DFT results

We ran r²SCAN on trigonal SrMg$_2$N$_2$ [P$\bar{3}$m1] (+1.6% biaxial strain in the (0001) plane, other dimensions held) and found that its direction-averaged hole mass m$_h$ (harmonic mean) is 0.530 m0, its strain energy is 5.374 meV/atom and its ⟨σ$_∥$⟩ (tension positive) is 3.787 GPa.

When trigonal ScAl$_2$N$_3$ [P3m1] (+3% uniaxial strain along [0001]) is calculated with GGA-PBEsol (remark: doubtful), the direction-averaged hole mass m$_h$ (harmonic mean) is 0.992 m0.

We ran MS2 on half-Heusler titanium nickel stannide (at 2.5 GPa) and found that its direction-averaged hole mass m$_h$ (harmonic mean) is 0.870 m0.

When tetragonal Ga$_2$AlAs$_3$ [I$\bar{4}$m2] (+0.75% uniaxial strain along [100]) is calculated with GGA-PBEsol, the direction-averaged hole mass m$_h$ (harmonic mean) is 0.120 m0, the strain energy is 0.407 meV/atom and the longitudinal stress in uniaxial tension (+) or compression (−) is 0.797 GPa.

We ran GGA-PBEsol on 3R-copper indium oxide (remark: doubtful) and found that its direction-averaged hole mass m$_h$ (harmonic mean) is 3.215 m0.

We ran r²SCAN+rVV10 on alpha-elemental boron (-3% biaxial strain in the (0001) plane, other dimensions held) and found that its direction-averaged hole mass m$_h$ (harmonic mean) is 0.239 m0, its strain energy is 26.00 meV/atom and its ⟨σ$_∥$⟩ (tension positive) is -20.36 GPa. Measurements on unstrained B (β-rhombohedral, R-3m) find a hole mass of 1.8 m_e.

We ran TASK on antifluorite Na2Se [Fm-3m] (at 3 GPa) and found that its direction-averaged hole mass m$_h$ (harmonic mean) is 1.192 m0.

When tetragonal Sc$_2$InN$_3$ [I4/mmm] (-0.75% biaxial strain in the (001) plane) is calculated with GGA-PBEsol (remark: doubtful), the direction-averaged hole mass m$_h$ (harmonic mean) is 0.467 m0.

When tetragonal K$_2$PdF$_4$ (potassium tetrafluoropalladate(II)) [P4/mmm] is calculated with TPSS (remark: doubtful), the direction-averaged hole mass m$_h$ (harmonic mean) is 1.467 m0.

We ran PBE+D3 on AlAs (aluminium arsenide) (+1.6% biaxial strain in the (111) plane, other dimensions held) and found that its direction-averaged hole mass m$_h$ (harmonic mean) is 0.217 m0, its strain energy is 6.212 meV/atom and its ⟨σ$_∥$⟩ (tension positive) is 2.626 GPa.

We ran GGA-PBEsol on spinel magnesium orthogermanate (+2.25% biaxial strain in the (001) plane) (remark: doubtful) and found that its direction-averaged hole mass m$_h$ (harmonic mean) is 0.888 m0.

When T2-MgAl$_2$C$_2$ is calculated with WC, the direction-averaged hole mass m$_h$ (harmonic mean) is 0.622 m0.

When AlN (aluminium nitride) is calculated with GGA-PBEsol, the direction-averaged hole mass m$_h$ (harmonic mean) is 0.656 m0, the arithmetic mean of the Voigt and Reuss shear moduli is 120.3 GPa, the modulus of elasticity (Hill average) is 301.0 GPa, the second-order elastic constant C$_{11}$ is 381.2 GPa and the second-order elastic constant C$_{12}$ is 136.6 GPa. Experiment gives it a shear modulus of 127 GPa (typical polycrystalline ceramic, density 3.23 g/cm3), a Young's modulus of 350 GPa (hexagonal, ceramic, approximate), a C11 of 410 GPa and a C12 of 140 GPa (wurtzite, 300 K).

We ran GGA-PBEsol on tetragonal ordered Cd$_{0.5}$Zn$_{0.5}$Te [P$\bar{4}$m2] and found that its direction-averaged hole mass m$_h$ (harmonic mean) is 0.155 m0, its arithmetic mean of the Voigt and Reuss shear moduli is 18.15 GPa, its modulus of elasticity (Hill average) is 48.05 GPa, its second-order elastic constant C$_{11}$ is 73.58 GPa and its second-order elastic constant C$_{12}$ is 24.05 GPa.

We ran vdW-DF-cx on tetragonal MgAl$_2$GeN$_4$ [I$\bar{4}$] (remark: doubtful) and found that its direction-averaged hole mass m$_h$ (harmonic mean) is 1.460 m0.

When Li2CN2 [I4/mmm] (-1% uniaxial strain along [001]) is calculated with r²SCAN, the direction-averaged hole mass m$_h$ (harmonic mean) is 1.122 m0, the strain energy is 0.329 meV/atom and the longitudinal stress in uniaxial tension (+) or compression (−) is -1.047 GPa.